1. Zr$_2$Ta$_4$C$_5$Si [Pm, No. 6], Mn incorporated on the Ta sublattice (6-fold site), 1 in 8: DFT-PBEsol substitution energy E$_{sub}$ 3.09 eV
2. Ba$_2$PdPH [P2$_1$/m, No. 11], (010)-oriented surface, 8.8 Å film: DFT (r2SCAN) electron affinity 1.38 eV
3. Ga$_5$As$_3$Te$_3$ [Pmm2, No. 25], Cd incorporated on the Ga sublattice (next to 3 As and 1 Te), 1 in 15: r²SCAN+D3(BJ)-ATM (remark: doubtful: it includes the strain energy of another functional's geometry) substitution energy E$_{sub}$ 0.44 eV
4. Co2AuSi4 [R-3m], Li substituting for Au, 1 in 4: hybrid DFT (HSE06) (remark: doubtful: it includes the strain energy of another functional's geometry) substitution energy E$_{sub}$ 0.12 eV
5. Zn$_3$Se$_2$Te [P3m1, No. 156], neutral H interstitial, 48-atom cell, from the pure elements: DFT (r2SCAN) (remark: doubtful) E$_{form}$ 2.10 eV
6. PdSnSe$_4$ [C2/m, No. 12], N incorporated on the Se sublattice (next to 2 Pd and 1 Sn), 1 in 24: CAM-B3LYP calculated max. energy gap near E$_F$ 2.467 eV, calculated E$_{LUMO}$ − E$_{HOMO}$ 2.467 eV, net spin magnetization integrated over the cell 1 μB, largest single-site spin moment (m$_{max}$) 0.817 μB
7. tetragonal Rb$_2$KInF$_6$: hybrid DFT (HSE06) calculated max. energy gap near E$_F$ 7.559 eV, calculated E$_{LUMO}$ − E$_{HOMO}$ 7.559 eV
8. Ba$_2$SbSnP [P2$_1$/m, No. 11], (100)-oriented surface, 7.4 Å film: DFT (LDA) calculated E$_g$^dir 0.646 eV
9. Sc3Ga4AlAs8 [Pm]: DFT (r2SCAN) conduction-band effective mass 0.10 m₀
10. CoPt$_2$Ni [R-3m, No. 166], (11-20)-oriented surface, 5.3 Å film: DFT (r2SCAN) ⟨d$_{NN}$⟩ 2.506 angstrom, slab thickness between the outermost nuclei 3.976 angstrom, shortest interatomic distance 2.452 angstrom
11. Sr$_2$AlGeP [P2$_1$/m, No. 11]: DFT (r2SCAN) mean atomic volume 28.8 A^3/atom
12. AuAgIn$_4$ [P4/mmm, No. 123], (101)-oriented surface, 3.8 Å film: DFT-PBEsol specific surface energy 0.60 J/m2
13. V$_7$Rh [I4/mmm, No. 139]: DFT (r2SCAN) density of states within about 0.4 eV of the Fermi energy 0.965 states/eV per atom
14. ZrCoGe [Pnma]: r²SCAN+rVV10 formation enthalpy -0.70 eV atom⁻¹
15. ordered In$_{0.5}$Ga$_{0.5}$Se [P-6m2, No. 187], Sn incorporated on the Ga sublattice (next to 1 In and 3 Se), 1 in 12: SevenNet-l3i5+D3(BJ) (machine-learned potential) substitution energy E$_{sub}$ 0.36 eV
16. YPo [Fm-3m, No. 225], (001)-oriented surface, 9.4 Å film: HISS (remark: doubtful: it includes the strain energy of another functional's geometry) specific surface energy 0.30 J/m2
17. ZrTa2Si2 [P4/mbm], W substituting for Zr, 1 in 6: optB88-vdW density of states within about 0.4 eV of the Fermi energy 0.437 states/eV per atom
18. RhAlCl$_6$, Co incorporated on the Rh sublattice in a sheet, 1 in 4: DFT (r2SCAN) electron affinity 5.48 eV
19. CsPb$_2$Cl$_5$ [Immm, No. 71], (100)-oriented surface, 10.8 Å film: DFT (r2SCAN) specific surface energy 0.23 J/m2
20. MgLa2O4 [Cmce], (110) surface, 5.0 Å film: DFT-PBEsol ionization potential (IP) 4.43 eV
21. ordered CdSnAs$_{0.5}$P$_{1.5}$ [Fmm2, No. 42]: DFT (r2SCAN) mean atomic volume 26.1 A^3/atom
22. rock salt yttrium mononitride [Fm-3m, No. 225], Pd incorporated on the Y sublattice, 1 in 16: DFT (r2SCAN) substitution energy E$_{sub}$ 6.42 eV
23. Cu$_4$Pd$_2$Co$_8$NiPt [I4/mmm, No. 139]: DFT-PBEsol formation enthalpy 0.11 eV atom⁻¹
24. Sn$_3$WSe$_8$ [P-3m1, No. 164]: rVV10 (remark: doubtful: the cell and its end members may not have kept one structure) ΔE$_{mix}$ vs. P-3m1 SnSe$_2$ and P-3m1 WSe$_2$ 10.08 meV per atom